Calculations on AgCu8 (space group I4/mmm) (+1.6% biaxial strain in the (001) plane) with BEEF-vdW (remark: doubtful) yield an E_strained − E_unstrained of 1.796 meV atom⁻¹.
Calculations on ordered CdS0.2Se0.6Te0.2 (space group R3m) (+2.4% [11-20] uniaxial strain, lateral dimensions fixed) with r²SCAN yield an E_strained − E_unstrained of 3.894 meV atom⁻¹ and a tension-positive uniaxial stress of 1.741 GPa.
With optPBE-vdW, we obtain for Mg4ZnS3Se2 (space group R3m) (+1% biaxial strain in the (0001) plane, other dimensions held) an E_strained − E_unstrained of 1.734 meV atom⁻¹ and a mean biaxial stress (tension positive) of 1.228 GPa.
Calculations on ZnZrF6 (space group R-3) ([0001] axis strained uniaxially by +1.6%) with GGA-PBEsol yield an E_strained − E_unstrained of 0.620 meV atom⁻¹ and a tension-positive uniaxial stress of 0.777 GPa.
With Stillinger-Weber (force field), we obtain for HgTe (space group F-43m) (+2.4% biaxial strain in the (001) plane, other dimensions held) an E_strained − E_unstrained of 10.69 meV atom⁻¹ and a mean biaxial stress (tension positive) of 2.028 GPa.
With r2SCAN+SOC, we obtain for Na2ThP2 (space group P-3m1) (+4.5% [0001] uniaxial strain, lateral dimensions fixed) an E_strained − E_unstrained of 8.595 meV atom⁻¹ and a tension-positive uniaxial stress of 2.219 GPa.
With r²SCAN, we obtain for InGa2P3 (space group P3m1) (-1.6% biaxial strain in the (0001) plane) an E_strained − E_unstrained of 6.507 meV atom⁻¹ and a mean biaxial stress (tension positive) of -2.955 GPa.
With WC, we obtain for zinc-blende BeSe (space group F-43m) ([001], [110] shear strain component = +3.38%) an E_strained − E_unstrained of 4.016 meV atom⁻¹ and a σ_shear of 2.236 GPa.